formula, space group, system, functional, largest I–ligand distance in the first coordination shell [Å], mean transverse normal strain [%]
K2CaIBr3, Cm, +2% uniaxial strain along [010], DFT-r2SCAN, 3.106, -0.605